DFT results

Calculations on triclinic KCu2ScAl2Si2O12 in P-1 with r²SCAN+U yield a shear modulus μ of 32 GPa and a Young's modulus E of 81 GPa.
With r²SCAN+rVV10, we obtain for trigonal MgAl2CS2 in P-3m1 a mass per unit volume of 2.75 g/cm³, an energy above the lowest-energy combination of other phases of 313 meV per atom and a cohesive energy of 4.60 eV/atom.
Calculations on the triclinic Ca4PrTb3Al4Te16 (101) surface in P-1 with r²SCAN+rVV10 yield a surface energy γ of 0.50 J/m².
Calculations on orthorhombic KCuSnTe2 in Pnma with r²SCAN+rVV10 yield a net magnetization of 0.00 Bohr magnetons per atom.
Calculations on monoclinic Tl2In3Re5O20 in C2/m with DFT-r2SCAN yield a theoretical band gap E_g of 2.64 eV.
With DFT-r2SCAN, we obtain for a neutral N vacancy in Na2B5C2N3 in C2221 a total magnetic moment change ΔM upon vacancy formation of 1 μB.
With the study of a defect in DD-RSH-CAM (with r²SCAN+rVV10's lattice and size correction), we obtain for the point defect H_i in orthorhombic diarsenic pentoxide (As2O5) in P212121 a DD-RSH-CAM donor ionization energy of interstitial hydrogen (level below E_C) of 0.66 eV, an acceptor charge transition level (CTL) of the defect above E_V in DD-RSH-CAM of 5.52 eV, a DD-RSH-CAM energy separation between the deepest defect level and the nearer of the VBM and CBM of 0.66 eV and a formation energy of interstitial H⁺ with the Fermi level at the valence band maximum (DD-RSH-CAM, H2 gas reference) of -3.81 eV.
With DFT-r2SCAN, we obtain for the tetragonal Zr2Ni2Sn (201) surface in P4/mbm (non-spin-polarized) a work function φ of 3.92 eV.
With DFT-r2SCAN, we obtain for hexagonal NaTa7Sn2C6 in P-6m2 an atomic volume of 13.8 Å3/atom.
Calculations on monoclinic cupric metaphosphate (CuP2O6) in P2/c with r²SCAN+U+rVV10 yield a net magnetization of 0.00 Bohr magnetons per atom.
With r²SCAN+rVV10, we obtain for CdAl2SiAs4 in I-4 an enthalpy of formation of -0.36 eV/atom.
With the study of doping limits (r²SCAN, against HSE06's band edges), we obtain for tetragonal BaAu2O2 in I41/amd a lowest Fermi level attainable by p-type doping, referenced to the VBM of -0.37 eV and an n-type doping limit below the conduction band minimum of 1.55 eV.